Simulation summary

When GeCl4 adsorbed on hydroxylated monoclinic ZrO2(-111), with 4.5 bridging OH per nm² (coverage 0.75 per nm², intact) is calculated with r2SCAN+rVV10 (remark: a bond of the surface opens), the shortest bond from adsorbate Cl to surface Zr is 2.71 Å, the shortest bond from adsorbate Ge to surface O is 1.89 Å, the shortest hydrogen bond (O-H···Cl, from the surface's H to the acceptor) is 2.06 Å and the largest change in Ge-Cl bond length on adsorption is 0.378 Å.